- unsupported (111) nanosheet comprising 3 cationic layers of orthorhombic Pca21-HfO2, polar axis c, bare: HSE06 on r²SCAN+rVV10 geometries (remark: not checked against measurements; the k-mesh can miss a band edge) electron affinity (from the bulk band edge, polarization's positive face) 1.37 eV, electron affinity (from the bulk band edge, polarization's negative face) 2.63 eV
- gas-phase silylation Al(CH3CH(CH3)O)(CH3)2 + SiH4 → Al(CH3CH(CH3)O)(SiH3)(CH3) + CH4: ωB97M-V//ωB97X-D3(BJ) Eckart tunneling factor at the highest transition state (100 °C) 5.4, Eckart tunneling factor at the highest transition state (200 °C) 2.5, Eckart tunneling factor at the highest transition state (300 °C) 1.8, Eckart tunneling factor at the highest transition state (400 °C) 1.5
- CH3N(CH)CH* on Ir(111): r²SCAN+rVV10//rev-vdW-DF2 (remark: the same calculation in rev-vdW-DF2 missed its lab check) formation energy (against CH4(g), NH3(g) and H2(g)) 2.63 eV
- CH2C(C)C(CH2)CH2* on Ru(10-15): optB88-vdW//rev-vdW-DF2 (remark: the same calculation in rev-vdW-DF2 missed its lab check) formation energy (against CH4(g) and H2(g)) 4.25 eV
- TiN (Fm-3m), Co diffusion via vacancies, on N's site, paired with a vacancy of N: DFT (r2SCAN) (remark: this method missed its lab check) activation energy of diffusion at a fixed vacancy concentration 2.64 eV
- aqueous 1:1 reaction between [Ge(OH)6]²⁻ and neutral C2H2O4 yielding [Ge(C2O4)(OH)4]²⁻ with loss of 2 H2O, ligand, in any protonation state: oxalate: PBE0-D3(BJ)/SMD//B3LYP-D4 with no outer waters (remark: not checked against measurements, and ωB97M-V/SMD's mean absolute error on binding constants is 8.1 log units) log10 of the equilibrium constant at 25 °C 26.6
- clean W(110), reaction HfCp(NMe2)3 → C11H22HfN3* + H* (by C-H scission; HfCp(NMe2)3 = (cyclopentadienyl)tris(dimethylamido)hafnium) at a full inhibitor layer of hexafluoroacetylacetone (enol) (bound by Hhfac → C5HO2F6* + ½ H2; 2.0 per nm²), 1.48 nm² cell: optB88-vdW//r²SCAN+rVV10 (remark: not checked against measurements) transition-state energy (relative to the separated reactants) -0.57 eV, activation barrier (from the adsorbed state) 0.61 eV, shift of the transition-state energy by the inhibitor (inhibited less uninhibited surface, each at its best site) 1.96 eV
- SiH2CH3* → CH3* + SiH2* over the Si-terminated (011) facet of RhSi (MnP-type structure, b < a < c): rev-vdW-DF2 C-Si distance in the transition state (breaking bond) 2.27 Å, magnitude of the transition state's imaginary frequency (rigid slab) 218 cm-1, net Bader charge on the adsorbate in the transition state 0.07 e, zero-point correction to the forward barrier -0.05 eV
- amorphous hydrogenated silicon with 10 at.% hydrogen content (simulated as H12Si108), one N2 molecule, at one cell's bottleneck, in a ring of 16 Si atoms, centred 1.34 Å from the nearest atom of the undisturbed glass, closest contact N to H 2.07 Å, at the transition state: r²SCAN+rVV10 (remark: a learned potential made the glass; for the intact gas, which may also react with the glass) harmonic wavenumber of the guest with the glass held still (highest mode) 2440 cm-1, harmonic wavenumber of the guest with the glass held still (2nd highest mode) 270 cm-1, harmonic wavenumber of the guest with the glass held still (3rd highest mode) 190 cm-1, harmonic wavenumber of the guest with the glass held still (4th highest mode) 180 cm-1, harmonic wavenumber of the guest with the glass held still (5th highest mode) 140 cm-1
- Si-terminated IrSi(011) with one Ir atom 0.6 Å below the surface replaced by Hf, axes b < a < c, Hf relaxes off the site: BEEF-vdW on rescaled rev-vdW-DF2 geometries (remark: the same calculation in rev-vdW-DF2 missed its lab check on pure metals) substitution energy (Hf taken from solid Hf, Ir returned to solid Ir) 0.41 eV
- a-InZnO (In:Zn = 1:3), Zn atom (bonded to 4 O at 1.91 to 2.05 Å), defect-free, quenched sample 1: HSE06 on r²SCAN geometries (remark: such values missed their lab check; a learned potential made the glass) quadrupole coupling C_Q of ⁶⁷Zn 22.0 MHz
- OH-covered Cu2O(100) (5.6 bridging OH per nm²), a model for native Cu oxide, reaction C4H12NOSi* + H2 → C4H13NOSi + H* at a full inhibitor layer of bis(dimethylamino)dimethylsilane (bound by SiMe2(NMe2)2 + H* → SiC4H12N* + C2H7N; 1.4 per nm²), 1.43 nm² cell, gas at 10 Pa: transition-state theory on optB88-vdW//r²SCAN+rVV10 (remark: r2SCAN+rVV10 missed its lab check on layers' densities and losses) log10 of the net rate per site in s⁻¹, ignoring competing reactions (150 °C) -9.1, log10 of the net rate per site in s⁻¹, ignoring competing reactions (250 °C) -6.9, log10 of the net rate per site in s⁻¹, ignoring competing reactions (350 °C) -5.4, log10 of the net rate per site in s⁻¹, ignoring competing reactions (450 °C) -4.3